DFT results

crystal  symmetry  system  theory  remark  result
gallium selenide (GaSe)  -  2D sheet  LDA  -  electron affinity χ 3.87 eV
AsC2PV4  P-3m1, No. 164  2 + 2 superlattice  r²SCAN  -  ΔE_f -0.73 eV per atom
CsRbSnCl6  R-3m  2 + 2 superlattice  PET-OMat-S (machine-learned potential)  -  atomic volume 33.2 A^3/atom
ordered GaTe0.5Se0.5  -  2D sheet  r²SCAN+D3(BJ)  doubtful  electron affinity χ 3.98 eV
Pt2STe  -  sheet, two layers, turned 180°, S over Pt  PBE+D3(BJ)  -  a-axis length 3.748 angstrom; average nearest-neighbor distance 2.465 angstrom; geometric thickness (center to center of the outermost atoms) 10.53 angstrom; interlayer separation d (center to center) 6.594 angstrom
molybdenum diselenide (MoSe2)  -  2D sheet, two layers, parallel, Se over a hollow  rev-vdW-DF2  -  a-axis length 3.302 angstrom; average nearest-neighbor distance 2.538 angstrom; geometric thickness (center to center of the outermost atoms) 9.858 angstrom; interlayer separation d (center to center) 6.506 angstrom
SnSiO4  F-43m  -  LDA  -  isotropic Poisson ratio (VRH) 0.422; polycrystalline longitudinal elastic wave velocity v_l 7.102 km/s; S-wave velocity of the polycrystalline material 2.606 km/s; Debye temperature from elastic constants 312.5 K
thallium(I) oxide (Tl2O)  -  2D sheet  r²SCAN  -  ΔE_f -0.66 eV per atom
Ag2CoMnO4  P-3m1, No. 164  1 + 1 superlattice  WC  -  net spin moment 0.27 μB/atom
Hg2SSe  P3m1  -  GGA-PBE  -  theoretical band gap E_g 0.00 eV
tantalum diselenide (TaSe2)  -  2D sheet, two layers, parallel, Se over a hollow  LDA  -  mean density of states in a window of roughly ±0.2 eV centred on E_F 0.801 states/eV per atom
CoCuFe4Ni2  P4/mmm, No. 123  1 + 1 superlattice  GGA-PBEsol  -  theoretical band gap E_g 0.00 eV
AgAuNb2Sc2  Cm, No. 8  -  GGA-PBEsol  -  mean density of states in a window of roughly ±0.4 eV centred on E_F 0.800 states/eV per atom
CrNbP2W2  P4mm, No. 99  -  r²SCAN  -  mean density of states in a window of roughly ±0.4 eV centred on E_F 0.480 states/eV per atom
AlSbTi2  Pmmm, No. 47  -  PET-OMat-S (machine-learned potential)  -  Debye temperature from elastic constants 327.3 K
GeBi2SeTe3  -  sheet, two layers, turned 180°, Se over Bi  GGA-PBEsol  doubtful  work function Φ 3.93 eV